[r2SCAN+rVV10] Hf3S3Se2Te (P3m1): electronic density of states near the Fermi level (within about 0.2 eV) = 0.161 states/eV per atom
[GGA-PBEsol] CoNi2Ag3Pt6 (Pm): D_calc = 15.96 g/cm^3, mean nearest-neighbor separation = 2.580 Å, lattice constant a = 7.512 Å, lattice parameter b = 2.723 Å, unit-cell parameter c = 9.041 Å, lattice angle β of the conventional cell = 110.0 degrees
[GGA-PBEsol] CuPtPd4Au2 (I4/mmm): atomic volume = 14.8 Å³ per atom
[GGA-PBEsol] MgCu2O3 (Pmmn), applied [001]–[010] shear of +2.25%: electronic density of states near the Fermi level (within about 0.4 eV) = 0.358 states/eV per atom, elastic strain energy = 0.532 meV/atom, shear stress = 0.767 GPa